Calculated properties

DFT (r2SCAN) run on Sc6Ga2Sn [Immm] finished: average atomic basin volume of scandium from Bader analysis = 16.2 Å^3, average atomic basin volume of gallium from Bader analysis = 29.9 Å^3, average atomic basin volume of tin from Bader analysis = 42.4 Å^3